First-principles data

PdAu2Te6 in P-31m by optB86b-vdW -> monolayer ionization potential 4.80 eV, vacuum potential step across an isolated monolayer 0.00 eV, theoretical bulk-to-monolayer band-gap widening 0.00 eV, net magnetic moment per unit area of a freestanding monolayer 0 μB per nm², exfoliation energy (E_exf) 57.6 meV Å⁻²
Hf3Te2 in I4/mmm by r2SCAN+rVV10 -> monolayer ionization potential 4.08 eV, vacuum potential step across an isolated monolayer 0.00 eV, theoretical bulk-to-monolayer band-gap widening 0.00 eV, net magnetic moment per unit area of a freestanding monolayer 0 μB per nm², exfoliation energy (E_exf) 28.4 meV Å⁻²